Computed values

We ran DFT-HSE06 on Ru2Ni2LaBaGe4 in C222, no. 21 and found that its formation energy is -0.59 eV/atom. When CuAu-I-type MnPt ([001] axis strained by +1.6%, remaining dimensions unchanged) is calculated with r2SCAN+rVV10 (remark: doubtful: the run may have ended in a false, metastable or unconverged electronic or spin state), the average DOS within approximately ±0.4 eV of the Fermi level is 0.349 states/eV per atom and the maximum local spin moment is 4.027 μB. When unstrained MnPt (tetragonal, P4/mmm) is measured, the ordered moment is 4.3 μB (for Mn, 290 K). When HgSrBaP2 in Cmc2_1, no. 36 is calculated with MS-B86bl, the formation energy is -0.91 eV/atom. We ran DFT-PBEsol on HfSe in I4_1md, no. 109 (in the unit cell of HfS) (remark: without LO-TO splitting) and found that its highest phonon wavenumber at q = 0 (without LO–TO splitting) is 285 1/cm. We ran DFT-PBEsol on TiSiO4 in Pnc2 and found that its static dielectric constant is 26.0. In experiments on Ti0.5Si0.5O2 (alloy), the static permittivity is 23 (sol-gel film calcined at 600 C, 0.5 kHz to 13 MHz, approximate). When Zn4As2IBr in I-4, no. 82 is calculated with rev-vdW-DF2, the formation energy is -0.44 eV/atom. We ran DFT-PBEsol on WNbSi2C4 in P3m1, no. 156 and found that its volume is 11.7 Å^3/atom. When InY2AlN4 in I-4 is calculated with evGW@r2SCAN, the calculated band gap E_g is 3.03 eV. We ran OFR2 on Ga3BN2As2 in Cm, no. 8 and found that its volume is 14.5 Å^3/atom. We ran DFT (LDA) on BiRuSe in P2_1/c, no. 14 and found that its effective mass of electrons is 0.54 m_0. We ran PBEsol+DMFT on Hf2TiCoV4Ge4 in Amm2 (at 10 GPa) and found that its calculated band gap E_g is 0.00 eV. When LaLuO3 in Pnma (-1% biaxial strain in the (001) plane) is calculated with DFT-r2SCAN, the strain energy is 2.352 meV per atom and the mean in-plane stress σ_∥ (positive = tensile) is -2.613 GPa.